First-principles data

Calculations on tetragonal Fe2PBr (#99) with PBE+D3(BJ) yield a mean density of states in a window of roughly ±0.2 eV centred on EF of 0.627 states/eV per atom, an average vF of 2.565 10⁵ m/s, a spin polarisation near the Fermi level of -21.14 %, a largest local magnetic moment (spin contribution) of 2.141 μ_B, an elastic stiffness c11 of 73.02 GPa and an elastic stiffness c12 of 86.32 GPa. Calculations on the (11-20) facet of hexagonal ScCu2N2Cl (#187) (7.9 Å thick layer) with DFT-r2SCAN yield a mean density of states in a window of roughly ±0.2 eV centred on EF of 0.757 states/eV per atom. Calculations on the (001) facet of orthorhombic TaNb2CN2 (#71) (18.9 Å thick layer) with rev-vdW-DF2 (remark: doubtful) yield a mean density of states in a window of roughly ±0.2 eV centred on EF of 0.436 states/eV per atom. Calculations on the (001) surface of WMoC (P21212) (18.1 Å film) with DFT-r2SCAN yield a mean density of states in a window of roughly ±0.2 eV centred on EF of 0.546 states/eV per atom. With DFT-r2SCAN, we obtain for monoclinic Ag2In5 (#12) a mean density of states in a window of roughly ±0.2 eV centred on EF of 0.381 states/eV per atom. Calculations on a (001) film of Pb (about 7 Å thick) with DFT-PBEsol yield a mean density of states in a window of roughly ±0.2 eV centred on EF of 0.808 states/eV per atom. Calculations on a (010) film of Ca2AgSi (about 8 Å thick (on the ordered crystal's own axes), with Hg for the outermost Ag) with DFT (LDA) yield a mean density of states in a window of roughly ±0.2 eV centred on EF of 0.625 states/eV per atom. With DFT-PBEsol, we obtain for the (110) facet of CuAu-type NaBi (14.4 Å thick layer) (remark: doubtful) a mean density of states in a window of roughly ±0.2 eV centred on EF of 0.435 states/eV per atom.